TaMoCo5Cu (space group P4/mmm, #123); MACE-MPA-0 (machine-learned potential); lowest Γ-point phonon frequency excluding acoustic modes (imaginary reported as negative): 120.7 cm-1
TiCo2Al5 (space group I4/mmm, #139); HSE06; lowest Γ-point phonon frequency excluding acoustic modes (imaginary reported as negative): 182.5 cm-1
carbon dioxide (CO2) (space group P42/mnm, #136), external pressure of 2 GPa; rev-vdW-DF2; lowest Γ-point phonon frequency excluding acoustic modes (imaginary reported as negative): 126.2 cm-1
WIn2OF5 (space group I4mm, #107); PET-OMat-S (machine-learned potential); lowest Γ-point phonon frequency excluding acoustic modes (imaginary reported as negative): -44.17 cm-1
CdGaBiSe (space group R3m, #160); PBEsol; lowest Γ-point phonon frequency excluding acoustic modes (imaginary reported as negative): 29.98 cm-1
titanium orthosilicate (TiSiO4) (space group Cmmm, #65); AM05; lowest Γ-point phonon frequency excluding acoustic modes (imaginary reported as negative): 76.88 cm-1
Ti2CoSi2 (space group P4/mbm, #127); HSE06; lowest Γ-point phonon frequency excluding acoustic modes (imaginary reported as negative): 159.3 cm-1
C4F6 (space group R-3m, #166), under biaxial strain of +3% in the (0001) plane, other dimensions fixed; r²SCAN+D3(BJ); lowest Γ-point phonon frequency excluding acoustic modes (imaginary reported as negative): -38.82 cm-1